Calculated properties

compound & symmetry & method & remark & ΔE$_{mix}$ vs. P$\bar{4}$m2 TaGa$_{2}$Al$_{3}$ and P$\bar{4}$m2 ZrGa$_{2}$Al$_{3}$ [meV atom⁻¹] \\
\hline
tetragonal ZrTaGa$_{4}$Al$_{6}$ & #121 & r2SCAN & doubtful & 7.677 \\